PBEsol on HSE06+D3(BJ) geometries run on non-crystalline HfO2 on top of a single WS2 monolayer, interstitial H (charge +1; 5.8 Å into the amorphous HfO2 from the interface; nearest its centre are H at 0.0 Å, O at 1.0 Å and O at 2.3 Å) in a stack (remark: atoms' shifts narrowly missed their lab check; one small model of the interface) finished: change in initial-state Hf 4f binding energy caused by the defect at one atom 3.0 Å from its centre = 0.16 eV, change in initial-state O 1s binding energy caused by the defect at one atom 3.1 Å from its centre = 0.13 eV, defect-induced O 1s BE shift without final-state effects (mean of 2 atoms 3.2 Å from the defect center, lower signed value of the 2 site types there) = 0.11 eV, initial-state O 1s core-electron binding energy shift (ΔCEBE) induced by the defect on one atom lying 3.2 Å from its centre, the higher in value of 2 classes at that radius = 0.22 eV, change in initial-state Hf 4f binding energy caused by the defect at one atom 3.2 Å from its centre = 0.16 eV, change in initial-state O 1s binding energy caused by the defect at one atom 3.4 Å from its centre = 0.07 eV
PBEsol on r2SCAN geometries run on amorphous HfO2 capacitor with TaN(001) electrodes and 4.8 excess O atoms per nm², O on N's site (0.9 Å outside the electrode's outer plane; nearest its centre are O at 0.0 Å, Hf at 2.1 Å and Ta at 2.2 Å) in a stack (remark: atoms' shifts narrowly missed their lab check; one small model of the interface; the stack has a lower, rebuilt form) finished: change in initial-state Hf 4f binding energy caused by the defect at one atom 2.1 Å from its centre = -0.39 eV, defect-induced initial-state Ta 4f binding-energy shift for one atom 2.2 Å from the defect center (lower-valued of 2 site types at that distance) = -0.10 eV, initial-state Ta 4f core-electron binding energy shift (ΔCEBE) induced by the defect on one atom lying 2.2 Å from its centre, the higher in value of 2 classes at that radius = 0.04 eV, change in initial-state Ta 4f binding energy caused by the defect at one atom 2.3 Å from its centre = -0.04 eV, defect-induced O 1s BE shift without final-state effects (mean of 2 atoms 2.6 Å from the defect center, lower signed value of the 2 site types there) = -0.29 eV, mean initial-state O 1s core-level shift (CLS) in binding energy due to the defect for 2 atoms at 2.6 Å from its centre (higher in value of 2 inequivalent sets there) = 0.01 eV
PBEsol on HSE06 geometries run on HfSiO4 on Si(001), Si dangling bond (backed by two Si and one O) (charge -1; 0.3 Å into the Si from the interface; nearest its centre are Si at 0.0 Å, O at 1.8 Å and Si at 2.4 Å) in a stack (remark: atoms' shifts narrowly missed their lab check; one small model of the interface) finished: mean initial-state Hf 4f core-level shift (CLS) in binding energy due to the defect for 2 atoms at 3.9 Å from its centre = -0.20 eV, change in initial-state Si 2p binding energy caused by the defect at one atom 4.0 Å from its centre = -0.33 eV
PBEsol on HSE06 geometries run on o-HfO2(100)/a-SiO2 heterostructure, interstitial H (charge -1; 1.1 Å into the orthorhombic HfO2 from the interface; nearest its centre are H at 0.0 Å, Hf at 2.0 Å and Hf at 2.0 Å) in a stack (remark: atoms' shifts narrowly missed their lab check; one small model of the interface) finished: change in initial-state Hf 4f binding energy caused by the defect at one atom 3.1 Å from its centre = -0.20 eV, change in initial-state Si 2p binding energy caused by the defect at one atom 3.1 Å from its centre = -0.30 eV, change in initial-state O 1s binding energy caused by the defect at one atom 3.6 Å from its centre = -0.16 eV, change in initial-state O 1s binding energy caused by the defect at one atom 3.7 Å from its centre = -0.26 eV